Calculated properties

With r2SCAN, we obtain for triclinic copper zirconium oxide (CuZr2O5) (P-1) a volume of 12 Å³ per atom.